Computed values

Formula	Symmetry	System	Method	Result
L12 FePd₃	-	(221) face	r²SCAN	work function 4.65 eV
Rb₂AgVCl₆	I4/m	-	HSE06	volume 26.9 Å³/atom